DFT results

VFeP(101) (space group Pnma) by r2SCAN -> work function 4.44 eV
CuAsTe(100) (space group Pnma) by r2SCAN -> work function 4.44 eV
Fe3Ge(110) (space group Pm-3m) by r2SCAN -> work function 4.03 eV
Nb12Mn3Sn(201) (space group Fm-3) by r2SCAN -> work function 4.07 eV